Computed values

isolated Br atom on suspended monolayer h-BN with one N monovacancy, through-sheet diffusion saddle point, relaxed defect differs above and below, one side chosen as upper by RPBE-D3(0) on r2SCAN+rVV10 geometries -> net spin magnetic moment μs 0.00 μ_B, size of the largest atomic moment that opposes the main one (in its PAW sphere) 0.34 μB, size of the largest atomic moment (in its PAW sphere) 0.34 μB
LuNi2Si2 (I4/mmm), J ∥ [1-11] on (110), single crystal, Fuchs-Sondheimer-type diffuse surfaces with p = 0 by r2SCAN + a Boltzmann size-effect model (remark: not checked against measurements; its bulk resistivity comes from a calculation that missed its lab check) -> electrical resistivity as a 5 nm thin film at 295 K 20.4 μΩ·cm, electrical resistivity as a 10 nm thin film at 295 K 17.1 μΩ·cm, electrical resistivity as a 20 nm thin film at 295 K 15.4 μΩ·cm
4H-CSi, fluorine replacing carbon, h configuration on the C sublattice, M(q = 0) = 1 μ_B, M(q = -1) = 0 μ_B, with the q = 0 state metastable by HSE06 (remark: such energies were too low in their lab check) -> vertical optical transition energy for electron ionization at q = -1 0.73 eV, Eem^vert (h⁺ capture, initial q = -1) 2.41 eV
GaN in the flat-layer P6_3/mmc-type hexagonal structure (planarity imposed), 33.3% of cation sites occupied by In, in-plane cell vectors of the wurtzite phase's (0001) plane scaled by 0% biaxial strain, one special quasi-random Ga32In16N48 cell by HSE06 on r2SCAN+rVV10 geometries (remark: this method missed its lab check) -> calculated Eg (counting any defect levels) 2.4 eV
pair of neutral Cd and W atoms in vacuum, lowest state found, E(AB) − E(A) − E(B) by scalar-relativistic LDA (remark: not checked against measurements; lacks spin-orbit coupling, which matters here) -> two-body interaction energy at 1.1 Å separation 164.6 eV, two-body interaction energy at 1.2 Å separation 106.6 eV, two-body interaction energy at 1.3 Å separation 69.75 eV, two-body interaction energy at 1.4 Å separation 46.14 eV, two-body interaction energy at 1.5 Å separation 30.72 eV, two-body interaction energy at 1.6 Å separation 20.30 eV
diamond cubic Si, substitutional titanium dopant, spin magnetic moments of 0 and 1 μB in charge states 0 and -1, respectively by HISS (remark: such values missed their lab check) -> energy released on relaxing charge state 0 from the equilibrium geometry of charge state -1 to its own 0.04 eV, Huang-Rhys parameter for charge state 0, from the relaxed geometry of charge state -1 1.4, ħω_eff, charge state q = 0, along the 0/-1 configuration coordinate 29 meV, energy released on relaxing charge state -1 from the equilibrium geometry of charge state 0 to its own 0.04 eV, Huang-Rhys parameter for charge state -1, from the relaxed geometry of charge state 0 1.3, ħω_eff, charge state q = -1, along the 0/-1 configuration coordinate 29 meV
gaseous FeI2, name: iron diiodide by B2GP-PLYP-D3(BJ)//ωB97X-D3(BJ) (remark: not checked against measurements) -> first vertical ionization energy 9.19 eV, adiabatic electron affinity (EA_a) 2.46 eV
C2H4(a) → CH2CH(a) + H(a) on the W(110) facet by optB88-vdW//rev-vdW-DF2 (remark: the same calculation in rev-vdW-DF2 missed its lab check) -> ETS − EIS, with the adsorbed reactant as initial state 0.34 eV, transition-state energy referenced to the vapour-phase reactant -1.36 eV
amorphous Al2O3 surface bearing 7.2 OH groups per nm², reaction O-H* + MoO2Cl2 → O-MoO2Cl* + HCl at a full inhibitor layer of pivalic acid (bound by tBuCOOH + OH* → C5H9O2* + H2O; 3.6 per nm²), 1.11 nm² surface unit cell, gas-phase pressure of 10 Pa by transition-state theory on optB88-vdW//r2SCAN+rVV10 (remark: not checked against measurements; a higher saddle may lie on the way; from a constrained structure, not a true saddle; one patch of a glass that a learned potential made; other bonds change too; the slab has a lower form; the true top may be higher; with estimated vibrations) -> lg(r_net / s⁻¹) per site, competing pathways excluded, T = 250 °C -23.4, lg(r_net / s⁻¹) per site, competing pathways excluded, T = 400 °C -18.2, lg(r_net / s⁻¹) per site, competing pathways excluded, T = 550 °C -14.9
intermediate of the gas-phase silylation Rh(C2H4)2(acac) + SiH4 → Rh(C2H4)2(SiH3) + Hacac, singlet, whose only reacting bonds are the old Rh-O and the new Rh-Si; Hacac: acetylacetone (enol), acac: acetylacetonate by PW6B95-D3(BJ)//ωB97X-D3(BJ) (remark: not checked against measurements) -> ΔH_298 with respect to the isolated reactants 11.5 kJ/mol
amorphous In-Ga-Zn-O (In:Ga:Zn = 3:1:1), O atom (bonded to 2 In, 1 Ga and 1 Zn at 1.85 to 2.30 Å), quenched structure 4, no defects by r2SCAN with semicore states (remark: such values missed their lab check; a learned potential made the glass) -> ¹⁷O C_Q -3.16 MHz
a Ge dangling bond (backed by two Si and one Ge) with added H near the interface of SiO2 on relaxed Si0.5Ge0.5(001), 0.5 Å into the Si0.5Ge0.5 from interface 2 by HSE06 (remark: one site in one model; a lower structure may be missing; this method missed its lab check) -> detachment energy of hydrogen as a free atom, with the charge state staying at 0 3.29 eV, hydrogen binding energy referenced to the free atom (Fermi energy at the Si0.5Ge0.5 valence-band maximum, positive if favourable) 3.29 eV, H removal energy referenced to the free atom at EF = (Ec + Ev)/2 of Si0.5Ge0.5 (positive if bound) 2.97 eV, binding energy relative to an isolated H atom with the Fermi level at the conduction band minimum of Si0.5Ge0.5 (positive = bound) 2.50 eV
pristine molybdenum (110) substrate, surface Mo atom (bonded to H and 10 Mo; level with the adsorbate-free surface's top heavy atom; one of 2 alike) beside the adsorbed product of the step C5H5* → C5H4* + H* (earlier: Cp is adsorbed alone), adsorbed at an areal density of 0.89/nm² by r2SCAN+rVV10 (remark: the product may have lower forms) -> d_Mo-H 1.92 Å, shortest Mo–Mo bond length 2.63 Å, Mo-Mo bond length (max) 3.17 Å
aqueous species Ru(C2H3N3)(OH)(H2O)4²⁺, octahedral, doublet, ligand bound by 1 ring N, protonated at ring N; ligand, in any protonation state: 1,2,3-triazole by ωB97M-V/SMD//B3LYP-D4 with no outer waters -> highest occupied orbital eigenvalue εH -9.598 eV, lowest unoccupied molecular orbital (LUMO) energy (state may be diffuse) -0.834 eV, ΔE_solv (continuum model) -856.6 kJ/mol, dipole moment in the center-of-mass frame 4.95 D
amorphous In-Ga-Zn oxide (In:Ga:Zn = 1:1:2), O atom (bonded to 1 Ga and 3 Zn; 2.74 Å from the defect) at an O vacancy holding one H (charge +1; as H on metal; the missing O was bonded to 1 In and 2 Zn; nearest metals Zn at 1.8 Å, In at 2.0 Å, Zn at 2.8 Å, Zn at 2.9 Å and Zn at 3.0 Å) by LAK on r2SCAN geometries (remark: such values missed their lab check; a learned potential made the glass) -> ¹⁷O C_Q 2.76 MHz
amorphous SiO2 with 4.1 Si-CH3 per nm², band of the umbrella of CH3 bonded to Si (6 modes per cell), in-plane cell area of 1.5 nm² by r2SCAN+rVV10 (remark: not checked against measurements; one small patch, and a learned potential made the glass) -> infrared intensity per cell for polarization perpendicular to the surface 63 km/mol
amorphous gallium zinc oxide with an atomic Ga:Zn ratio of 1:1, O atom (bonded to 2 Ga and 2 Zn; 2.74 Å from the defect) at interstitial H (charge -1; as H on metal; nearest metals Zn at 1.7 Å, Zn at 1.8 Å, Ga at 2.5 Å, Zn at 3.1 Å and Ga at 3.3 Å) by HSE06 on r2SCAN geometries (remark: such values missed their lab check; a learned potential made the glass; usually not the lowest form at this charge; the sign means little, as η is near 1) -> ¹⁷O C_Q 3.80 MHz
a free-standing (001) film of 2 cation layers cut from tetragonal (P42/nmc) ZrO2, indexed on a 3.6 × 3.6 × 5.2 Å cell, bare by r2SCAN+rVV10 (remark: not checked against measurements; the k-mesh can miss a band edge) -> VBM depth below the mean vacuum level of the two faces 7.62 eV, χ (mean of both faces) 3.44 eV, calculated Eg (counting any surface states) 4.2 eV
gaseous SbCl by PBE0-D3(BJ) -> r(Sb-Cl) between the central atom and the ligand 2.338 Å, intrinsic atomic orbital (IAO) charge of the central Sb atom 0.34 e, Bader charge of the central Sb atom 0.55 e
gas-phase negative ion formation via e⁻ + NH2I → NH2 + I⁻ by CCSD(T)//ωB97X-D3(BJ) (remark: not checked against measurements) -> reaction threshold energy from thermochemistry at 0 K -1.14 eV
gaseous TiCl3(StBu), name: (tert-butanethiolato)trichlorotitanium by ωB97M-V//ωB97X-D3(BJ) -> Ti 3d character of the excess-electron orbital in the relaxed anion 77 %, Cl 3p character of the excess-electron orbital in the relaxed anion 12 %, fraction of the relaxed anion's excess-electron orbital outside the occupied free-atom shells 8 %, RMS radius of the excess-electron orbital in the relaxed anion 1.4 Å
InGaZnO4 (amorphous, quench rate = 3 K/ps), In atom (bonded to 5 O and 1 H; to 6 O without the defect; 2.37 Å from the defect) at interstitial H (charge -1; as H on metal; nearest metals Zn at 1.8 Å, In at 2.0 Å, In at 2.4 Å, Ga at 2.7 Å and Ga at 2.7 Å) by r2SCAN (remark: not checked against measurements; a learned potential made the glass; usually not the lowest form at this charge; without the cell's charged background, about 0.2 eV higher per unit of positive charge; with the core hole its sign may differ) -> initial-state ΔBE(In 1s) vs. the In mean in the defect-free film -0.31 eV, In 1s binding energy shift in the initial-state approximation, relative to the same atom without the defect -0.04 eV
pristine ruthenium (0001) substrate, Al atom (bonded to 3 Cl, and to 3 Ru of the surface) of intact adsorbed AlCl3, adsorbed at an areal density of 0.99/nm² by PBEsol ΔSCF on r2SCAN+rVV10 geometries (remark: not checked against measurements; at best metastable, as a reacted form is lower) -> Al 2p3/2 CLS relative to Al coordinated to 3 Cl in an isolated AlCl3 molecule, with the pre-adsorption surface work function added -3.80 eV
oxygen vacancy (V_O) close to the interface between amorphous SiO2 and amorphous InGaZnO4 (model 2), 1.8 Å into the amorphous SiO2 from interface 1, total charge 0, reaction: Si-Si + H2O → Si-OH + H-Si by r2SCAN+rVV10 + transition-state theory with a kT/h prefactor (remark: one path at one site in one model; the bonds that change differ from those named; may include a change elsewhere in the stack; more than one step, with one saddle converged; not checked against measurements) -> log10 of the ZPE-corrected forward rate constant in s⁻¹ at 125 °C 8.6, log10 of the ZPE-corrected forward rate constant in s⁻¹ at 400 °C 10.6, log10 k_−1 (k_−1 in s⁻¹, reverse step, ZPE-corrected) at 125 °C -21.1, log10 k_−1 (k_−1 in s⁻¹, reverse step, ZPE-corrected) at 400 °C -7.0
Sc5Pd4Si6 (Immm), r2SCAN structure, axes a < b < c by r2SCAN + spin-orbit coupling + Boltzmann transport with a constant relaxation time (remark: the same calculation in r2SCAN missed its lab check on Hall coefficients for a constant mean free path; so anisotropic that a polycrystal's value can lie far from the mean) -> weak-field ordinary Hall coefficient at 295 K with the magnetic field along the a axis -9.39 ×10⁻¹⁰ m³/C, ordinary low-field Hall coefficient RH for B ∥ b at 295 K (negative for electrons) 14.2 ×10⁻¹⁰ m³/C, 295 K low-field ordinary Hall coefficient (B along c, electrons negative, holes positive) 17.9 ×10⁻¹⁰ m³/C, 295 K ordinary Hall coeff. (low field, avg. over directions, − for electrons, + for holes) 7.58 ×10⁻¹⁰ m³/C
amorphous Ta2O5 surface bearing 4.7 OH groups per nm², reaction [C2H3O2]H* + HfCl4 → [C2H3O2]HfCl3* + HCl at a full inhibitor layer of acetic acid (bound by AcOH + OH* → C2H3O2* + H2O; 3.9 per nm²), A = 1.27 nm² per cell by optB88-vdW//r2SCAN+rVV10 (remark: not checked against measurements; one patch of a glass that a learned potential made; the slab has a lower form) -> reaction energy to the adsorbed products, relative to the separated reactants -0.85 eV, reaction energy between isolated reactants and isolated products -0.55 eV
acac adsorbed on Ru/Si-terminated CsCl-type RuSi(110), acac: acetylacetonate by optB88-vdW//rev-vdW-DF2 (remark: the same calculation in rev-vdW-DF2 missed its lab check) -> E_form (ref. CH4(g), H2O(g), H2(g)) 4.33 eV
Al(CH3)3* dissociation to Al(CH3)2* and CH3* on the Al-terminated RuAl(100) surface at a precoverage of 22.3 Ru nm⁻², in-plane cell area 1.07 nm² by rev-vdW-DF2 (remark: this method missed its lab check on clean surfaces' barriers; the program warned about an electronic state; the layer is metastable; no saddle was found on the path) -> E_max(proposed path) − E(gas-phase reactant) -3.54 eV, change in peak energy of the proposed reaction pathway from the clean surface, both referenced to the gas phase -3.00 eV
zircon-type HfO4Si, bismuth replacing hafnium, ground-state structure at each charge state q by r2SCAN (remark: the supercell may bias an open shell's anisotropy; not checked against measurements) -> minimum principal component of the elastic dipole tensor for q = 0 (positive = expansive) 12.3 eV, P2 (q = 0), elastic dipole tensor eigenvalue with P1 ≤ P2 ≤ P3 (positive for expansion) 12.3 eV, maximum eigenvalue of the elastic dipole tensor Pij for q = 0 (positive = expansive) 14.1 eV
amorphous gallium zinc oxide with an atomic Ga:Zn ratio of 1:5, O atom (bonded to 4 Zn at 1.93 to 2.06 Å), quenched structure 1, no defects by r2SCAN (remark: such values missed their lab check; a learned potential made the glass) -> ¹⁷O C_Q 3.36 MHz, electric-field-gradient (EFG) asymmetry η 0.46
gas-phase reaction TiCp(NMe2)3 + SiH4 → TiCpH(NMe2)2 + SiH3(NMe2) by CCSD(T)//PBE0-D3(BJ) (remark: not checked against measurements) -> molar enthalpy of reaction, Δ_rH_m, at 298 K 40.3 kJ/mol
the aqueous conversion of [RuF5(OH)]³⁻ (octahedral, doublet) to [RuF5(OH)]³⁻ (octahedral, quartet) by PBE0-D3(BJ)/SMD//B3LYP-D4 with no outer waters (remark: not checked against measurements) -> standard Gibbs free energy change at 25 °C 62.8 kJ/mol